| Compound | Space group | Functional | Result |
|---|---|---|---|
| Mg3IrCu2In3 | P-62m | DFT-r2SCAN | electrons per atom (filled shells, In 5p) 2.7; band centre from the Fermi level (filled shells, In 5p) -3.32 eV |
| Cs3Sb2Br6Cl3 | P-3m1 | r²SCAN+rVV10 | electrons per atom (filled shells, Cs 5p) 6.0; band centre from the valence band top (filled shells, Cs 5p) -7.73 eV; electrons per atom (filled shells, Sb 5s) 1.9; band centre from the valence band top (filled shells, Sb 5s) -7.85 eV; electrons per atom (filled shells, Sb 5p) 2.1; electrons per atom (filled shells, Br 4p) 5.4 |
| Y2NiGa | P21/m | DFT-r2SCAN | electrons per atom (filled shells, Ga 4p) 2.5; band centre from the Fermi level (filled shells, Ga 4p) -1.83 eV |
| Ca3LaSn12 | P4/mmm | DFT-r2SCAN | electrons per atom (filled shells, Sn 5p) 2.6; band centre from the Fermi level (filled shells, Sn 5p) -2.89 eV |
| TaWMo2 | P4/mmm | DFT-r2SCAN | electrons per atom (filled shells, Ta 5d) 3.9; band centre from the Fermi level (filled shells, Ta 5d) -2.37 eV; electrons per atom (filled shells, W 5d) 4.8; band centre from the Fermi level (filled shells, W 5d) -2.76 eV; electrons per atom (filled shells, Mo 4d) 5.3; band centre from the Fermi level (filled shells, Mo 4d) -2.50 eV |
| Zr4GaC2P | P-6m2 | DFT-r2SCAN | electrons per atom (filled shells, Zr 4d) 2.9; electrons per atom (filled shells, Ga 4s) 1.3; band centre from the Fermi level (filled shells, Ga 4s) -5.70 eV; electrons per atom (filled shells, Ga 4p) 2.2; band centre from the Fermi level (filled shells, Ga 4p) -1.68 eV; electrons per atom (filled shells, C 2p) 3.3 |
| La2RhAu | R-3m | DFT-r2SCAN | electrons per atom (filled shells, La 5d) 2.0; band centre from the Fermi level (filled shells, La 5d) -2.25 eV; electrons per atom (filled shells, La 4f) 0.2; band centre from the Fermi level (filled shells, La 4f) -2.09 eV; electrons per atom (filled shells, Rh 4d) 8.4; band centre from the Fermi level (filled shells, Rh 4d) -2.45 eV |
| LaY3V4O16 | C222 | DFT-r2SCAN | electrons per atom (filled shells, La 5d) 1.1; band centre from the valence band top (filled shells, La 5d) -2.50 eV; electrons per atom (filled shells, La 4f) 0.2; band centre from the valence band top (filled shells, La 4f) -1.53 eV; electrons per atom (filled shells, Y 4d) 1.1; band centre from the valence band top (filled shells, Y 4d) -2.50 eV |
| Ba8RhP3I4 | R-3m | r²SCAN+rVV10 | electrons per atom (filled shells, I 5p) 5.7; band centre from the valence band top (filled shells, I 5p) -3.41 eV |
| Zr6AuAl | P4/mmm | DFT-r2SCAN | electrons per atom (filled shells, Zr 4d) 3.1; band centre from the Fermi level (filled shells, Zr 4d) -1.42 eV; electrons per atom (filled shells, Au 5d) 9.5; band centre from the Fermi level (filled shells, Au 5d) -4.89 eV; electrons per atom (filled shells, Al 3p) 2.5; band centre from the Fermi level (filled shells, Al 3p) -2.09 eV |
| Pt8Si | I4/mmm | DFT-r2SCAN | electrons per atom (filled shells, Pt 5d) 8.9; band centre from the Fermi level (filled shells, Pt 5d) -3.57 eV; electrons per atom (filled shells, Si 3p) 2.6; band centre from the Fermi level (filled shells, Si 3p) -5.63 eV |
| TiPd2Cu | Pmmn | DFT-r2SCAN | electrons per atom (filled shells, Ti 3d) 2.8; band centre from the Fermi level (filled shells, Ti 3d) -2.34 eV; electrons per atom (filled shells, Pd 4d) 9.3; band centre from the Fermi level (filled shells, Pd 4d) -3.61 eV; electrons per atom (filled shells, Cu 3d) 9.7; band centre from the Fermi level (filled shells, Cu 3d) -2.92 eV |
| CaTiO3 | R-3 | DFT-r2SCAN | electrons per atom (filled shells, Ti 3d) 2.0; band centre from the valence band top (filled shells, Ti 3d) -2.53 eV; electrons per atom (filled shells, O 2p) 5.1; band centre from the valence band top (filled shells, O 2p) -1.67 eV |
| TaW2Se2S4 | P3m1 | r²SCAN+rVV10 | electrons per atom (filled shells, Ta 5d) 4.0; band centre from the Fermi level (filled shells, Ta 5d) -2.99 eV; electrons per atom (filled shells, W 5d) 4.9; band centre from the Fermi level (filled shells, W 5d) -3.96 eV; electrons per atom (filled shells, Se 4p) 4.3; band centre from the Fermi level (filled shells, Se 4p) -3.11 eV |
| V5B2Sb | I4/mcm | DFT-r2SCAN | electrons per atom (filled shells, V 3d) 4.0; band centre from the Fermi level (filled shells, V 3d) -2.05 eV; electrons per atom (filled shells, B 2p) 2.7; band centre from the Fermi level (filled shells, B 2p) -3.70 eV; electrons per atom (filled shells, Sb 5s) 1.4; band centre from the Fermi level (filled shells, Sb 5s) -11.12 eV |
| RbKSnCl4 | I4mm | r²SCAN+rVV10 | electrons per atom (filled shells, Sn 5p) 1.4; electrons per atom (filled shells, Cl 3p) 5.6; band centre from the valence band top (filled shells, Cl 3p) -3.80 eV |
| YB12 | Fm-3m | DFT-r2SCAN | electrons per atom (filled shells, Y 4d) 1.9; band centre from the Fermi level (filled shells, Y 4d) -4.56 eV; electrons per atom (filled shells, B 2p) 2.3; band centre from the Fermi level (filled shells, B 2p) -5.12 eV |
| RbSrVSe4 | P21/m | r²SCAN+rVV10 | electrons per atom (filled shells, Rb 4p) 6.0; band centre from the valence band top (filled shells, Rb 4p) -10.36 eV; electrons per atom (filled shells, V 3d) 3.8; band centre from the valence band top (filled shells, V 3d) -2.23 eV; electrons per atom (filled shells, Se 4p) 4.8; band centre from the valence band top (filled shells, Se 4p) -1.87 eV |
| ordered Ba0.75Sr0.25Zn2 | P3m1 | DFT-r2SCAN | electrons per atom (filled shells, Ba 5p) 6.0; band centre from the Fermi level (filled shells, Ba 5p) -14.00 eV; electrons per atom (filled shells, Zn 3d) 10; band centre from the Fermi level (filled shells, Zn 3d) -7.28 eV |
| Cs4H2BrCl | P2/m | r²SCAN+rVV10 | electrons per atom (filled shells, Cl 3p) 5.8; band centre from the valence band top (filled shells, Cl 3p) -2.38 eV |
| Ti3Se4 | C2/m | DFT-r2SCAN | electrons per atom (filled shells, Ti 3d) 2.8; band centre from the Fermi level (filled shells, Ti 3d) -2.49 eV; electrons per atom (filled shells, Se 4p) 4.6; band centre from the Fermi level (filled shells, Se 4p) -4.04 eV |
| Ni9CuGe2 | P4/mmm | DFT-r2SCAN | electrons per atom (filled shells, Ni 3d) 8.9; band centre from the Fermi level (filled shells, Ni 3d) -2.03 eV; electrons per atom (filled shells, Cu 3d) 9.7; band centre from the Fermi level (filled shells, Cu 3d) -2.94 eV; electrons per atom (filled shells, Ge 4s) 1.5; band centre from the Fermi level (filled shells, Ge 4s) -9.87 eV |
| Ac2SnCl2 | P-3m1 | r²SCAN+rVV10 | electrons per atom (filled shells, Ac 6d) 1.7; band centre from the valence band top (filled shells, Ac 6d) -2.60 eV; electrons per atom (filled shells, Ac 5f) 0.3; band centre from the valence band top (filled shells, Ac 5f) -2.99 eV; electrons per atom (filled shells, Sn 5s) 1.3; band centre from the valence band top (filled shells, Sn 5s) -6.14 eV |
| Ba4Te3F2 | C2/m | r²SCAN+rVV10 | electrons per atom (filled shells, Ba 5p) 6.0; band centre from the valence band top (filled shells, Ba 5p) -12.70 eV; electrons per atom (filled shells, Te 5s) 1.9; band centre from the valence band top (filled shells, Te 5s) -9.41 eV; electrons per atom (filled shells, Te 5p) 5.3; band centre from the valence band top (filled shells, Te 5p) -1.10 eV |